| Crystal | Symmetry | System | Theory | Remark | Midgap formation energy [eV] | Lowest-formation-energy charge state at midgap [e] |
|---|---|---|---|---|---|---|
| indium gallium zinc oxide | #160 | tantalum-for-zinc substitution, chemical potentials referenced to the elemental phases | r2SCAN with HSE06 band edges | an unsure finite-size correction; not checked against measurements | -5.76 | 3 |
| cadmoselite (cadmium selenide) | - | iron-for-cadmium substitution, chemical potentials referenced to the elemental phases | rev-vdW-DF2 with HSE06 band edges | not checked against measurements | 1.14 | 1 |
| 2H-tungsten diselenide | - | chlorine interstitial, chemical potentials referenced to the elemental phases | r2SCAN+rVV10 with HSE06 band edges | a lower state may be missing; not converged with the cell's size; not checked against measurements | 1.99 | -1 |
| bixbyite indium(III) oxide | - | nitrogen interstitial, chemical potentials referenced to the elemental phases | rev-vdW-DF2 with HSE06 band edges | a lower state may be missing; not checked against measurements | 3.06 | 2 |
| monoclinic zirconium dioxide | - | indium-for-zirconium substitution, chemical potentials referenced to the elemental phases | rev-vdW-DF2 with HSE06 band edges | not checked against measurements | 6.29 | -1 |
| arsenic selenide | #12 | nickel interstitial, chemical potentials referenced to the elemental phases | rev-vdW-DF2 with HSE06 band edges | a lower state may be missing; not checked against measurements | 0.41 | 0.00 |
| romarchite (stannous oxide) | - | nitrogen interstitial, chemical potentials referenced to the elemental phases | r2SCAN+rVV10 with HSE06 band edges | an unsure finite-size correction; a lower state may be missing; not checked against measurements | 1.79 | -1 |
| CuAu-ordered Ga0.5Al0.5As | - | fluorine interstitial, ordered structure, atoms exchanged with the bulk elements | r2SCAN with HSE06 band edges | a lower state may be missing; not checked against measurements | -3.01 | -1 |
| GaAl7N8 | Cm | Cl on N's site, an ordered alloy, on the 4b site with 3 Al + 1 Ga neighbours at a mean 1.90 Å, with the pure elements as reservoirs | rev-vdW-DF2 with HSE06 band edges | a lower state may be missing; not converged with the cell's size; not checked against measurements | 3.33 | 2 |
| rhombohedral bismuth(III) telluride | #166 | boron-for-bismuth substitution, chemical potentials referenced to the elemental phases | rev-vdW-DF2 with HSE06 band edges | not checked against measurements | 2.42 | 0.00 |
| zincblende boron phosphide | - | lithium interstitial, chemical potentials referenced to the elemental phases | r2SCAN with HSE06 band edges | a lower state may be missing; not checked against measurements | 1.17 | 1 |
| WO3 | P21/c | In on W's site, with the pure elements as reservoirs | rev-vdW-DF2 with HSE06 band edges | not checked against measurements | 7.41 | -3 |
| indium(III) phosphide | - | molybdenum-for-indium substitution, chemical potentials referenced to the elemental phases | rev-vdW-DF2 with HSE06 band edges | not checked against measurements | 1.75 | 1 |
| aluminum nitride | - | tantalum-for-aluminum substitution, chemical potentials referenced to the elemental phases | rev-vdW-DF2 with HSE06 band edges | not checked against measurements | 2.87 | 2 |
| BN | F-43m | Be on B's site, with the pure elements as reservoirs | r2SCAN with HSE06 band edges | not checked against measurements | 0.49 | -1 |
| indium(III) nitride | - | molybdenum interstitial, chemical potentials referenced to the elemental phases | r2SCAN with HSE06 band edges | an unsure finite-size correction; a lower state may be missing; not checked against measurements | 1.26 | 5 |